DFT results

* orthorhombic Cs4Li2PBi (Amm2, orthorhombic): DFT-PBEsol average volume per atom 38.6 Å^3/atom
* trigonal Cd3Mg3S2Te4 (P3m1, trigonal): DFT (LDA) average electron effective mass 0.16 m_0
* orthorhombic W3NiB3 (Cmcm, orthorhombic): DFT-PBE net magnetization 0.00 μ_B/atom
* tetragonal YMn2Co2 (I4/mmm, tetragonal), +0.5% (110) biaxial strain: DFT-PBEsol (remark: doubtful) average volume per atom 14.6 Å^3/atom
* monoclinic TiCr2S6 (C2/m, monoclinic), under uniaxial strain of +1.5% in the [010] direction, other dimensions fixed: rVV10 net magnetization 0.48 μ_B/atom
* orthorhombic Y4CoCuS2 (Amm2, orthorhombic), -1.5% (001) biaxial strain: SevenNet-0 (machine-learned potential) average volume per atom 20.8 Å^3/atom
* Hf2ZrSn2Se10 (P-3m1), -1% biaxial strain in the (0001) plane: r2SCAN+D3(BJ) average volume per atom 25.3 Å^3/atom
* TiOsPb (Cmcm): DFT-r2SCAN mean density of states in a window of roughly ±0.4 eV centred on E_F 0.607 states/eV per atom